Computed values

## the reaction Ni(tmeda)Cl2(g) + 2 Zn(C2H5)2(g) → Ni(s) + 2 Zn(C2H5)Cl(g) + 3/2 C2H4(g) + 1/2 C2H6(g) + 2 C2H2(g) + 2 HCN(g) + 11/2 H2(g), tmeda: tetramethylethylenediamine
rev-vdW-DF2 results
remark: this method missed its lab check, putting depositions too far uphill
electronic reaction energy: 9.24 eV
reaction free energy with each gas at 1 bar (200 °C): 0.19 eV
reaction free energy with each gas at 1 bar (300 °C): -1.34 eV
reaction free energy with each gas at 1 bar (400 °C): -2.89 eV

## indium phosphide, Pd at the In position, spin magnetic moments of 2 and 3 μB in charge states +1 and 0, respectively
DD-r2SCAN results
remark: the same atoms are lower as another defect; the spin is unsure
transition level above valence band (+1/0): 0.17 eV
transition level below conduction band (+1/0): 1.31 eV

## the reaction RuF5* → RuF4* + F* on Ru/Si-terminated CsCl-type RuSi(110) precovered with 3.1 N(CH3)2 per nm², 0.97 nm² cell
harmonic transition-state theory on optB88-vdW//rev-vdW-DF2 results
remark: the same calculation in rev-vdW-DF2 missed its lab check on clean surfaces' barriers; the saddle has no imaginary mode on a rigid slab; may be too fast, as any rise to the separated fragments isn't counted
log10 of the reaction probability per collision from the gas (300 °C, if the layer doesn't block it): 0.0

## hexagonal hafnium diboride in P6/mmm, No. 191, Pt in solid solution, chemical potentials bounded by the elemental phases or spontaneous vacancy formation, competing compounds not considered
optB86b-vdW on r2SCAN geometries results
remark: not checked against measurements; may not be converged with the cell's size; this route is in doubt
equilibrium activation energy of diffusion as an interstitial, from its most stable site (Hf-rich): 10.11 eV
equilibrium activation energy of diffusion as an interstitial, from its most stable site (B-rich): 10.05 eV

## amorphous In-Ga-Zn oxide (In:Ga:Zn = 10:1:1), In atom (bonded to 6 O at 2.07 to 2.46 Å) (the higher in coupling of 2 such), defect-free, quenched sample 7
HSE06 on r2SCAN geometries results
remark: such values missed their lab check, which had only other elements; a learned potential made the glass
quadrupole coupling C_Q of ¹¹⁵In: -275 MHz

## zinc-blende SiGe in F-43m, Sn on Ge's site next to a vacancy of Si, an ordered alloy, charge -1, spin 1/2, about Cs symmetry, nucleus: Si with 3 Ge at 2.39 to 2.45 Å and 1 Sn at 2.73 Å, 4.29 Å from the atom with the most spin, mean of 2 alike
HSE results
remark: sensitive to the k-mesh
net spin on the atom (in its Voronoi cell): 0.086 electrons
net s spin on the atom (in its PAW sphere): 0.009 electrons
net p spin on the atom (in its PAW sphere): 0.033 electrons

## W substituting for Ni at the Σ3 (112)[1-10] symmetric tilt grain boundary in NiAl with the CsCl structure, solute on the Ni site 2.4 Å away from the interface plane, boundary area of 0.80 nm² per solute atom
r²SCAN results
remark: not checked against measurements
segregation energy from a substitutional site in bulk NiAl (negative if bound): -0.05 eV

## aqueous [Ru(C2H8N2)2(OH)(H2O)]²⁺ ion, octahedral, doublet, ligand bound by 4 amine N; ligand, in any protonation state: ethylenediamine
B3LYP-D4/C-PCM with no outer waters results
highest harmonic wavenumber: 3811 cm-1

## hydroxylated bixbyite In2O3(111), with 3.4 bridging OH per nm², band of the In-O stretch of O bonded to In and Mo (mixed with the Mo-Cl stretch of Cl bonded to Mo; one mode per cell) at the reacting site after the step O-H* + MoO2Cl2 → O-MoO2Cl* + HCl, 1.8 nm² cell
r2SCAN+rVV10 results
remark: not checked against measurements; the product may have lower forms
infrared intensity (per cell, field normal to the surface): 8.0 km/mol

## interstitial Ta in amorphous Ru70Ta30, inserted into the largest voids, then relaxed, average over sites
r²SCAN results
remark: not checked against measurements; a learned potential made the glass; other atoms move most in some hops
solution energy at the easiest hop's saddle (against bulk Ta): 1.55 eV

## cubic ruthenium aluminide in Pm-3m, No. 221, pair of substitutional manganese (replacing aluminum) and interstitial oxygen atoms, CsCl structure type, 108-site supercell model, r = 1.95 Å, zero common host neighbors, O next to 1 Al
PBEsol on rescaled r2SCAN geometries results
remark: not checked against measurements; the lone Mn would take another site where the host is poor in Ru
binding energy (positive if they attract): -0.306 eV

## amorphous In-Ga-Zn oxide (In:Ga:Zn = 1:1:2), In atom (bonded to 5 O and 1 H; to 5 O without the defect; 1.87 Å from the defect) at interstitial H (charge -1; as H on metal; nearest metals Ga at 1.7 Å, In at 1.9 Å, Zn at 2.8 Å, Zn at 2.9 Å and Zn at 3.2 Å)
r²SCAN results
remark: such values missed their lab check, which had only other elements; a learned potential made the glass; usually not the lowest form at this charge; the sign means little, as η is near 1
quadrupole coupling C_Q of ¹¹⁵In: -247 MHz
field-gradient asymmetry η: 0.93

## β-Si3N4(0001) surface with 6.0 NH2/nm² and 6.0 NH/nm², reaction N-H* + N-Ta(NMe2)4* → (N)2Ta(NMe2)3* + HNMe2 (later ligand exchange; following N-H* + Ta(NMe2)5 → N-Ta(NMe2)4* + HNMe2; the grafted Ta is bonded to one NH of the surface), 1.50 nm² surface cell
HSE06-D3(BJ)//r2SCAN+rVV10 results
remark: may be largely strain
computed gap of the thin slab with its surface states (after the step, with any gaseous product gone): 3.64 eV
highest occupied level of the slab (after the step, with any gaseous product gone, relative to vacuum): -4.81 eV
lowest unoccupied level of the slab (after the step, with any gaseous product gone, relative to vacuum): -1.18 eV

## I-doped 2H-MoTe2 (P63/mmc, 6.25% of Te sites substituted, 1.6×10²¹ cm⁻³), bulk layered crystal, periodic array of neutral dopants, at the undoped r2SCAN+rVV10 lattice, a competing form, site symmetry 3m
r2SCAN+rVV10 results
remark: not checked against measurements
energy relative to the preferred form with site symmetry 3m: 0.06 eV
mean nearest-neighbor distance of I: 2.783 Å
displacement of I from the lattice site: 0.03 Å

## aqueous-phase attack of the OH⁻ ion that cleaves the Si–N bond of Si(NH2)2(OH)-NHSiH3 (a cluster representing silicon nitride), with 4 extra explicit water molecules and 1 M etchant, via an associative route
r2SCAN-D4/SMD//B3LYP-D4 results
remark: this method missed its lab check; in ωB97M-V/SMD it lies below a neighboring minimum, so is no barrier from that side
Gibbs energy of the third transition state relative to the separated reactants (H transfer, 25 °C): 27.6 kJ/mol
Gibbs energy of the fourth transition state relative to the separated reactants (H transfer, 25 °C): 24.7 kJ/mol
Gibbs energy of the fifth transition state relative to the separated reactants (H transfer, 25 °C): 13.2 kJ/mol

## amorphous In-Ga-Zn oxide (In:Ga:Zn = 1:3:2), 24 Zn atoms, defect-free, quenched sample 8
r²SCAN results
remark: such values missed their lab check; a learned potential made the glass
mean size of the quadrupole coupling C_Q of ⁶⁷Zn (over all): 20.5 MHz
mean size of the quadrupole coupling C_Q of ⁶⁷Zn (over the 19 bonded to 4 O): 18.5 MHz
mean size of the quadrupole coupling C_Q of ⁶⁷Zn (over the 3 bonded to 5 O): 15.8 MHz